Simulation summary

At the HSE06 (partly with r2SCAN force constants) + T-matrix and Boltzmann transport level, a substitutional aluminum impurity at the indium site in InAs (charge q = 0, n_def = 1×10²⁰ cm⁻³) (remark: the same calculation in r2SCAN missed its lab check) shows a LTC at 300 K with a 20 nm boundary MFP of 3.05 W m-1 K-1, a LTC at 300 K with a 100 nm boundary MFP of 6.56 W m-1 K-1 and a LTC at 300 K with a 1000 nm boundary MFP of 13.6 W m-1 K-1.
According to HSE06, HfO2:(Sc,Nb) in the polar Pca2₁ phase, on 3.12% and 3.12% of cation sites respectively (relaxed lattice parameters and positions (zero stress), one Hf30ScNbO64 SQS, no configurational averaging) (remark: not checked against measurements) has an ε∞ (mean) of 4.46.
At the r2SCAN + T-matrix and Boltzmann transport level, P on Ga's site in zinc-blende GaAs (space group F-43m) (neutral, 1e20 defects/cm³) (remark: this method missed its lab check) shows an avg. phonon-defect scattering rate (ΔIFC only, f = 0.5 THz) of 0.98 ns⁻¹, an avg. phonon-defect scattering rate (ΔIFC only, f = 1 THz) of 39 ns⁻¹, an avg. phonon-defect scattering rate (ΔIFC only, f = 1.5 THz) of 290 ns⁻¹, an avg. phonon-defect scattering rate (ΔIFC only, f = 2 THz) of 100 ns⁻¹, an avg. phonon-defect scattering rate (ΔIFC only, f = 3 THz) of 43 ns⁻¹ and an avg. phonon-defect scattering rate (ΔIFC only, f = 4 THz) of 31 ns⁻¹.
At the LC-ωPBE-D3(BJ)/SMD//B3LYP-D4 level, the aqueous cleavage of the Si-N bond of Si(OH)2-NH in the ring Si(OH)2NH(SiH2NH)3 (a cluster model of silicon nitride) by F⁻ (explicit solvation by 3 further H2O, 1 mol dm⁻³ etchant, by an associative mechanism) (remark: this method missed its lab check; the change with temperature is unreliable; ωB97M-V's Si-N barriers are far below those from measured etch rates) shows a log10 of the reaction rate per bond in 1/s from the Eyring equation at 80 °C with 1 M etchant of -1.3.
According to PBEsol on HSE06 geometries, a vacancy of N next to interstitial H in wurtzite AlN (space group P63mc) (charge +1, spin 1/2, about C1 symmetry, nucleus: Al with 1 H at 1.76 Å and 3 N at 1.84 to 1.88 Å, 3.37 Å from the atom with the most spin) (remark: this charge is never the stable one) has an aluminum-27 nuclear quadrupole coupling eQV_zz/h of 16.2 MHz and a Voronoi spin population of the atom of 0.015 electrons.
According to HSE06, O vacancy (V_O) in an MIM stack of monoclinic HfO2(010) with TiN(001) electrodes, 7.5 more O atoms/nm² (in monoclinic HfO2, 10.0 Å from the outermost electrode layer at interface 1, site with 3 Hf nearest neighbours, areal density 9.4×10¹³ cm⁻²) (remark: one site in one model; not checked against measurements) has an E_f at the electrode's EF (O2 molecule reference) of 6.09 eV, a scavenging reaction energy, this site's O to an inner N site of the electrode with the N pushed interface-ward or into the interface, negative if favorable of 5.51 eV, a scavenging energy for moving this site's O into an existing N vacancy in the electrode (negative = favourable) of 1.34 eV and a segregation energy of this site's O to the nearer interface (negative = segregation favored) of 3.82 eV.
According to r2SCAN-D4/SMD//B3LYP-D4 with no outer waters, the ligand substitution [In(CH3N5)(OH)(H2O)4]²⁺ + CH2N5⁻ ⇄ [In(CH2N5)(CH3N5)(OH)(H2O)3]⁺ + H2O in aqueous medium (ligand, in any protonation state: 5-aminotetrazolate) (remark: the same calculation in ωB97M-V/SMD missed its lab check; the method's mean absolute error on like measurements is 8.8 log units) has a log stability constant (log₁₀ K) at 25 °C of 6.8.
According to rev-vdW-DF2, RuH2(PF3)3* → RuH2(PF3)2* + PF3* on Ru/Si-terminated RuSi(110) with the CsCl structure has a dTS(Ru-P), breaking bond of 2.44 Å, a TS imaginary mode frequency with a frozen slab (absolute value) of 40 1/cm, a net Bader charge on the adsorbate in the activated complex of -0.60 e and a ZPE(TS) − ZPE(reactant state) of -0.06 eV.
According to rev-vdW-DF2, the reaction SiCl* + H* → HCl* + Si* on Si-terminated tetragonal MoSi2(112) precovered with 7.3 Si per nm² (slab area 1.24 × 10⁻¹⁴ cm² per cell) (remark: this method missed its lab check on clean surfaces' barriers; the surface itself rearranges; the layer rearranges into a lower form than its reference; the barrier may be too high, as the path starts above the reactants' lowest state; the search may have missed a lower arrangement of the layer) has a reaction barrier referenced to the separately adsorbed reactants of 1.85 eV and an Ea,rev (from separately adsorbed products) of 0.49 eV.
At the DD-PBE0 on HSE06 geometries level, the indium–vacancy pair (In(Si)–V(Si)) in Si (charge -2, spin 1/2, about C2h symmetry, nucleus: Si with 4 Si at 2.35 to 2.36 Å, 3.92 Å from the atom with the most spin, mean of 4 alike) (remark: rough, as it's sensitive to the k-mesh; the isotropic part lacks core polarization) shows an isotropic ²⁹Si hyperfine parameter A_iso of -6.72 MHz and an axial component b of the ²⁹Si hyperfine tensor (A∥ = a + 2b) of -2.02 MHz.
At the ωB97M-V/SMD//B3LYP-D4 level, the first intermediate in the aqueous cleavage of the Si-O bond of Si(OSiH3)2(OH)-OSiH3 (a cluster model of SiO2) by HF with HCl (3 further explicit waters, etchant at 1 mol/L, its parts already together, associative path; at this point: adduct) shows a Si–O(leaving group) Wiberg bond index of 0.71, an IAO charge on the central Si atom of 1.91 e, an IAO charge on the leaving O of -1.01 e and a Wiberg bond index of the newly formed Si–F bond of 0.49.
At the GGA-PBEsol level, Rh self-diffusion along the coincidence interface of Rh(111) with bcc Ta(110) (heterointerface cell of 6:5 surface cells at 19.5°, Ta lattice strained to fit by -0.4% and -2.4%) (remark: the same calculation in r2SCAN missed its lab check; an idealized interface; metastable, as the host can rebuild around the defect; the defect probably lies lower away from the interface) shows a minimum activation energy over directions, referenced to bulk diffusion of -0.58 eV.
At the HSE06 level, a substitutional tungsten impurity at the lithium site in ferroelectric LiNbO3 (space group R3c) (atoms exchanged with reservoirs of the pure elements) (remark: a hybrid suits this metal reservoir poorly; not checked against measurements) shows a defect formation energy of the +4 charge state for EF at the valence band edge of -11.04 eV, a defect formation energy of the +3 charge state for EF at the valence band edge of -7.26 eV, a defect formation energy of the +2 charge state for EF at the valence band edge of -3.42 eV, a defect formation energy of the +1 charge state for EF at the valence band edge of 0.66 eV, a defect formation energy of the 0 charge state for EF at the valence band edge of 4.86 eV and a defect formation energy of the -1 charge state for EF at the valence band edge of 9.06 eV.
According to rev-vdW-DF2//PBE0-D3(BJ), the gas-phase reaction Rh(EtCp)(chd) → Rh(EtCp) + chd (chd: 1,3-cyclohexadiene) (remark: not checked against measurements) has a molar reaction enthalpy at 298 K of 355.9 kJ mol⁻¹.
According to HSE06 on r2SCAN geometries, a Zn atom (bonded to 4 O; 3.46 Å from the defect) (the lower in coupling of 2 such) at an O vacancy holding one H (charge +1; as H on metal; the missing O was bonded to 2 In and 1 Zn; nearest metals Zn at 1.8 Å, In at 2.1 Å, Zn at 2.7 Å, In at 2.7 Å and Zn at 2.9 Å) in amorphous oxide of In and Zn in the atomic ratio 1:3 (remark: such values missed their lab check; a learned potential made the glass; includes a lasting rearrangement of the glass) has a C_Q (e²qQ/h) of ⁶⁷Zn of -14.5 MHz.
At the scalar-relativistic Hartree-Fock level, an isolated system of one neutral oxygen atom and one neutral osmium atom (lowest-energy electronic solution found, head-on encounter, energy as ECM) (remark: not checked against measurements) shows a r_min at 300 eV of 0.681 Å, a r_min at 1000 eV of 0.4831 Å and a r_min at 3000 eV of 0.328 Å.
According to r2SCAN+rVV10, Ba-doped tetragonal (P42/nmc) Hf0.5Zr0.5O2 with Ba on 6.25% of cation sites and compensating vacancies on 3.12% of O sites (relaxed lattice parameters and positions (zero stress), one Hf15Zr15Ba2O62 SQS, no configurational averaging) (remark: the tetragonal cell is distorted, and is tetragonal only on average) has a volumetric mass density of 8.075 g cm⁻³ and an effective polar optical phonon frequency of 217 1/cm.
At the LAK on r2SCAN geometries level, a Zn atom (bonded to 4 O; 3.76 Å from the defect) at interstitial H (charge +1; as a hydroxyl; nearest metals Ga at 2.3 Å, Zn at 2.6 Å, Zn at 2.8 Å, Ga at 3.3 Å and In at 3.5 Å) in low-density amorphous InGaZnO4 (5.24 g/cm³) (remark: such values missed their lab check; a learned potential made the glass) shows a C_Q (e²qQ/h) of ⁶⁷Zn of -20.7 MHz.
At the rev-vdW-DF2 with HSE06 band edges level, a substitutional germanium impurity at the titanium site in tausonite (SrTiO3) (atoms exchanged with reservoirs of the pure elements) (remark: not checked against measurements) shows a defect formation energy at mid-gap of 4.66 eV and a most stable charge state with the Fermi level at midgap of 0.00 e.
At the r2SCAN + Boltzmann transport with a constant mean free path level, CsCl-type CaPd (space group Pm-3m) (r2SCAN structure) (remark: not checked against measurements) shows an orbital contribution to the transverse MR ratio (3-axis avg., B·λ = 100 T·nm) of 1.1 %, an orbital contribution to the transverse MR ratio (3-axis avg., B·λ = 1000 T·nm) of 40 %, an orbital Δρ/ρ (B ∥ I, three-axis average, Bℓ = 100 T nm) of 0.049 % and an orbital Δρ/ρ (B ∥ I, three-axis average, Bℓ = 1000 T nm) of 0.60 %.
At the r2SCAN + T-matrix and Boltzmann transport level, a substitutional hafnium impurity at the gallium site in monoclinic Ga2O3 (octahedral Ga position, defect charge +1, N_defect = 1 x 10^20 cm^-3, carrier scattering of phonons omitted) (remark: this method missed its lab check on dopants that give free carriers; the defect's scattering is probably a little low; the longest shear waves are probably too slow) shows an average inverse phonon lifetime due to defects at 1 THz of 0.40 ns⁻¹.
According to rev-vdW-DF2//r2SCAN+rVV10, the reaction C4H10O3P* + H2O → BuPO3H2 + OH* at a full inhibitor layer of butylphosphonic acid (bound by BuPO3H2 + OH* → PC4H10O3* + H2O; 3.4 per nm²) on amorphous TiO2 film surface with an areal OH density of 4.1/nm² (1.46 nm² of surface per supercell) (remark: r2SCAN+rVV10 missed its lab check on layers' densities and losses; an unconfirmed saddle; one patch of a glass that a learned potential made; the products lie above the transition state; the saddle covers only an earlier part of the step; the saddle covers only part of the step; the top comes before the co-reactant splits) has a reaction barrier from the adsorbed state of 0.76 eV and an apparent barrier (transition state vs. separated reactants) of 0.12 eV.
According to CCSD(T)//ωB97X-D3(BJ), dissociative ionization of gaseous Rh(SiH3) by electron impact yielding Rh⁺ + SiH3 + 2 e⁻ (remark: not checked against measurements; an atom's spin-orbit lowering may be too small) has a reaction threshold energy from thermochemistry at 0 K of 10.28 eV.
According to r²SCAN, an In atom (bonded to 5 O and 1 H; to 5 O without the defect; 1.90 Å from the defect) at interstitial H (charge -1; as H on metal; nearest metals Zn at 1.8 Å, In at 1.9 Å, Zn at 2.8 Å, Ga at 3.0 Å and Zn at 3.2 Å) in a-In–Ga–Zn–O with cation ratio In:Ga:Zn = 1:2:1 (remark: not checked against measurements; a learned potential made the glass; usually not the lowest form at this charge; includes a lasting rearrangement of the glass; without the cell's charged background, about 0.2 eV higher per unit of positive charge; with the core hole its sign may differ) has an In 1s binding energy shift in the initial-state approximation, relative to the In mean in the pristine film of -0.12 eV and an initial-state In 1s core-level binding energy shift relative to the same atom in the defect-free structure of -0.41 eV.